Calculations on a (0 1 0)-oriented Ca<sub>6</sub>Pd<sub>5</sub>Ag surface (space group Cmmm) (22.3-Å-thick slab) with DFT (r2SCAN) (remark: doubtful) yield a density of states within about 0.2 eV of the Fermi level of 0.278 states/eV per atom. Calculations on PdSeS (space group P3m1) with r2SCAN-L yield a density of states within about 0.2 eV of the Fermi level of 0.358 states/eV per atom and a mean Fermi velocity of 4.506 10⁵ m/s. With r2SCAN+SOC, we obtain for the (100) surface of Ba2Sr3Pd (space group Immm) (4.4 Å film) a density of states within about 0.2 eV of the Fermi level of 1.479 states/eV per atom. Calculations on a (311) surface slab of IrSn<sub>2</sub> (~8 Å thick, outermost Sn replaced by Pb) with vdW-DF-cx yield a density of states within about 0.2 eV of the Fermi level of 0.650 states/eV per atom.